{"compound": "Zn_Al point defect close to the interface of amorphous Al2O3 on amorphous In3GaZn2O8", "system": "5.2 Å into the amorphous Al2O3 from interface 1, at a site bonded to 5 O", "method": "HSE06", "remark": "one site in one model; the glass itself may hold the carrier; this method missed its lab check", "trap energy ET − EV for the 0/-1 transition, with respect to the a-In3GaZn2O8 valence band [eV]": 0.76, "thermodynamic transition level (0/-1), energy below the conduction band minimum of amorphous In3GaZn2O8 [eV]": 1.50, "trap energy ET − EV for the 0/-1 transition, with respect to the a-Al2O3 valence band [eV]": 0.85, "thermodynamic transition level (0/-1), energy below the conduction band minimum of amorphous Al2O3 [eV]": 4.59}
{"compound": "oxygen-vacancy–nitrogen complex near the interface of an amorphous HfO2 film on amorphous In3GaZn2O8", "system": "6.4 Å into the amorphous In3GaZn2O8 from interface 1", "method": "TASK", "remark": "one site in one model; a metastable level in HSE06; the glass itself may hold the carrier; the defect moves or rebonds away from this site; includes a wider rearrangement of the stack; its depth differs with its charge; the same calculation in HSE06 missed its lab check", "trap energy ET − EV for the +4/+3 transition, with respect to the a-In3GaZn2O8 valence band [eV]": 0.07}